formula & method & remark & ΔE(terrace → step foot) [eV] \\
\hline
single Rh adatom at an A-type step on Rh(111) with 50% Zn in the edge row, at every other site & PBEsol & the added element's arrangement is assumed & -1.255 \\
single Cu adatom at an Mn-substituted B-type step of Cu(111), with every second edge atom replaced by Mn & RPBE & the added element's arrangement is assumed & -0.488 \\